compound & symmetry & theory & shear modulus G [GPa] & Young modulus [GPa] \\
\hline
CeNd2TiO7 & Cmc21 & DFT-r2SCAN & 63 & 162 \\
Li6ZnTe4 & P63mc & r²SCAN+rVV10 & 5.4 & 15 \\